At the optB88-vdW//rev-vdW-DF2 level, the cleavage of CNH* into NH* and C* on Al/Cu-terminated θ-CuAl2(101) (remark: not checked against measurements; the surface itself rearranges) shows a surface reaction energy ΔE, each adsorbate in its own cell of -0.73 eV.
According to r²SCAN+rVV10, the reaction H* + H* → H2(g) (recombinative desorption) at two bonded surface atoms (In-H and N-H) on otherwise adsorbate-free InN(10-10) surface (lateral cell area of 1.61 nm²) (remark: not checked against measurements) has a reaction energy ΔEr to the isolated products of 1.98 eV, an energy of reaction to the adsorbed products (desorption not included) of 1.83 eV and a product desorption energy of 0.15 eV.
At the r²SCAN+rVV10 level, the reaction Si-H + CH3OH → Si-OCH3 + H2 of one molecule with one Si-H bond in amorphous SiC:H with a hydrogen content of 42 at.% (simulation cell Si40C44H60) (representative Si–H bond (1.48 Å) at an Si with 1 H, 1 C and 2 Si neighbours, the leaving H having 1 Si neighbours) (remark: this method missed its lab check on reaction energies; the glass is a bond-switching model) shows a reaction energy (relative to the gas-phase molecule and pristine glass, by-product in the gas phase, negative if exothermic) of 0.25 eV.
At the RPBE//rev-vdW-DF2 level, the CH3OH* → CH3O* + H* step on the (211) facet of Ir precovered with 1.6 hfac per nm² (1.82 nm² cell, hfac: hexafluoroacetylacetonate) (remark: not checked against measurements) shows a surface reaction energy ΔE, each adsorbate in its own cell of -0.39 eV.
At the optB88-vdW//rev-vdW-DF2 level, the reaction Ru(Me-amd)(CO)* → Ru(CO)* + Me-amd* on Al/Ru-terminated RuAl(110) (Me-amd: N,N'-dimethylacetamidinate) (remark: this method puts whole depositions too far uphill) shows a surface reaction energy ΔE, each adsorbate in its own cell of 0.50 eV.
According to optB88-vdW//rev-vdW-DF2, the SiH2I2* → SiHI2* + H* step on Si-terminated CoSi2(111) at an N,N'-diisopropylacetamidinate (iPr-amd) precoverage of 1.3 nm⁻² (1.49 nm² cell, iPr-amd: N,N'-diisopropylacetamidinate) (remark: not checked against measurements) has a surface reaction energy ΔE, each adsorbate in its own cell of -0.82 eV.
According to HSE06-D3(BJ)//r²SCAN+rVV10, the reaction BH3(g) → BH2* + H* (dissociative adsorption; BH2 goes to the Ge atom and H to the Sn atom) at neighbouring atoms of two dimers in one row (bare Ge and bare Sn) on clean Ge(001)-(2×1) (lateral cell area of 2.56 nm²) (remark: not checked against measurements) has an overall reaction energy, from the separated reactants to the product of -0.83 eV.
According to optB88-vdW//rev-vdW-DF2, CH3CH2OH* → CH2CH2OH* + H* on Ru(0001) precovered with 9.8 O/nm² (lateral cell area: 1.02 nm²) (remark: not checked against measurements) has a surface reaction energy ΔE, each adsorbate in its own cell of 0.76 eV.
According to r²SCAN on r²SCAN+rVV10 geometries, the reaction Al-O + HBr → Al-Br + H-O of one molecule with one Al-O bond in amorphous Al2SiO5 (lowest found in a search over such bonds) (remark: the same calculation in r2SCAN+rVV10 missed its lab check on reaction energies; a learned potential made the glass; the search is unsure in glasses with a metal) has an energy of the product minus that of the free molecule plus the empty glass of -0.51 eV.
According to RPBE//r²SCAN+rVV10, the etch step (*N)3Si(NH2) + HCl(g) → (*N)3SiCl + NH3(g) (HCl replacing NH2) on (10-10) surface of β-Si3N4 terminated by NH2 (4.5 nm⁻²) and NH (4.5 nm⁻²) (1.32 nm² slab model) (remark: not checked against measurements) has a ΔE (separated reactants → separated products) of -0.27 eV, a relative energy of the adsorbed product state (separated reactants = 0) of -0.35 eV and a desorption energy of the gas-phase product of 0.08 eV.
At the RPBE//rev-vdW-DF2 level, the reaction Ni(CH3CH(CH2)CH3)Cl* → Ni(CH3C(CH2)CH3)Cl* + H* on Al-terminated NiAl(100) (remark: this method puts whole depositions too far uphill; a bond is so stretched that an adsorbate may be little more than its pieces) shows a surface reaction energy ΔE, each adsorbate in its own cell of -0.10 eV.
According to rev-vdW-DF2, the reaction CCC* → C2* + C* on Al/Cu-terminated η2-CuAl(001) (axes b < c < a) (remark: not checked against measurements) has a surface reaction energy ΔE, each adsorbate in its own cell of -0.05 eV.